First-principles data

Calculations on rhombohedral LiTbS₂ [R3̄m] with r²SCAN (remark: 4f moments left out) yield a magnetic moment per atom of 0.00 μB/atom.

With r²SCAN, we obtain for orthorhombic HfTiTc [Imma] a magnetic moment per atom of 0.00 μB/atom.

With r²SCAN, we obtain for rhombohedral Mg₈RuIr₇F₄₈ [R3̄] (remark: the magnetic order is undecided) a magnetic moment per atom of 0.14 μB/atom.

With r²SCAN, we obtain for tetragonal Be₂PbSiP₄ [I4̄] a magnetic moment per atom of 0.00 μB/atom.

With r²SCAN, we obtain for tetragonal Th₂Pd [I4/mcm] a magnetic moment per atom of 0.00 μB/atom.

With r2SCAN+U+rVV10, we obtain for Ni(ClO4)2 [R-3] (remark: the magnetic order is undecided) a magnetic moment per atom of 0.18 μB/atom.

With r²SCAN, we obtain for tetragonal CoBe₁₆Sn₇Ge₈As₃₂ [P4̄] a magnetic moment per atom of 0.00 μB/atom.

With r2SCAN+rVV10, we obtain for orthorhombic Ba₂Ga₃Ge [Fmmm] a magnetic moment per atom of 0.00 μB/atom.

Calculations on rhombohedral CoCu₃ [R3̄m] with r²SCAN (remark: the magnetic order is undecided) yield a magnetic moment per atom of 0.00 μB/atom.

Calculations on monoclinic Sn₃GeO₅ [P2₁] with HSE06 yield a magnetic moment per atom of 0.00 μB/atom.

Calculations on tetragonal Sc₂AlH₂ [I4/mmm] with r²SCAN yield a magnetic moment per atom of 0.00 μB/atom.

Calculations on tetragonal Ta₄GaB [P4/nbm] with r²SCAN yield a magnetic moment per atom of 0.00 μB/atom.

With r²SCAN, we obtain for hexagonal GdNi₃ZnB [P6/mmm] a magnetic moment per atom of 1.20 μB/atom.

Calculations on Na2Zn2Si2O7 [Ama2] with r²SCAN yield a magnetic moment per atom of 0.00 μB/atom.

Calculations on hexagonal Nb₃AsTe₃ [P6₃/m] with PBEsol yield a magnetic moment per atom of 0.00 μB/atom.

Calculations on Zn5TeSe4 [R3m] with r2SCAN+rVV10 yield a magnetic moment per atom of 0.00 μB/atom.

Calculations on antiperovskite Sr₃BiN with r2SCAN+rVV10 yield a magnetic moment per atom of 0.00 μB/atom.

Calculations on monoclinic Cs₂₄Pr₇WO₂₄ [Cm] with r2SCAN0 (remark: 4f moments left out; the magnetic order is undecided) yield a magnetic moment per atom of 0.02 μB/atom.

Calculations on cubic PuTl₇ [Fm3̄m] with r²SCAN (remark: the magnetic order is undecided) yield a magnetic moment per atom of 0.72 μB/atom.

With r²SCAN, we obtain for Zr7Pd16Ga8Bi [Fm-3m] a magnetic moment per atom of 0.00 μB/atom.

Calculations on cubic Sn₁₅VTe₁₆ [Im3̄m] with r2SCAN+rVV10 (remark: the magnetic order is undecided) yield a magnetic moment per atom of 0.09 μB/atom.

Calculations on VAs [P63/mmc] with r2SCAN+rVV10 yield a magnetic moment per atom of 0.00 μB/atom.

Calculations on orthorhombic KLi₂BO₃ [Pmmn] with r²SCAN yield a magnetic moment per atom of 0.00 μB/atom.

Calculations on BiNbO4 [Cmc21] with HSE06 yield a magnetic moment per atom of 0.00 μB/atom.

With r2SCAN+rVV10, we obtain for RbTbS2 [R-3m] (remark: 4f moments left out) a magnetic moment per atom of 0.00 μB/atom.

Calculations on hexagonal HoBr₂F [P6₃/mmc] with HSE06+D3 (remark: 4f moments left out) yield a magnetic moment per atom of 0.00 μB/atom.

With r²SCAN, we obtain for CsYCdSe3 [Cmcm] a magnetic moment per atom of 0.00 μB/atom.

Calculations on monoclinic PtC₈S₄F₁₂ [P2₁/c] with r2SCAN+rVV10 yield a magnetic moment per atom of 0.00 μB/atom.

Calculations on VFe15P64 [C2] with r²SCAN (remark: the magnetic order is undecided) yield a magnetic moment per atom of 0.04 μB/atom.

Calculations on orthorhombic barium digermanate (BaGe₂O₅) [Cmce] with r2SCAN+rVV10 yield a magnetic moment per atom of 0.00 μB/atom.

With r2SCAN+rVV10, we obtain for orthorhombic Li₅BaAg₂ [Immm] a magnetic moment per atom of 0.00 μB/atom.

With r2SCAN+rVV10, we obtain for Ca2AgZn [P4/mmm] a magnetic moment per atom of 0.00 μB/atom.